First-principles data

With r2SCAN, we obtain for the (101) surface of YBi(AsO4)2 [I-4m2] (ending in Y over 2 O, from the bulk band edges) an ionization potential of 5.52 eV.
Calculations on Al interstitial migration in GaAs (q=+1) with HSE06 yield a migration barrier (in all three dimensions) of 1.45 eV.
Calculations on the (10-10) surface of BaBPO5 [P3221] (ending in half a plane of O over half a plane of O and BaP, from the bulk band edges) with HSE06 yield an ionization potential of 8.02 eV.
With r²SCAN with HSE06 band edges, we obtain for a La_Ca center in dolomite-type CaSn(BO3)2 a unpaired electrons (charge +1) of 0.00, a unpaired electrons (charge 0) of 1 and a unpaired electrons (charge -1) of 0.00.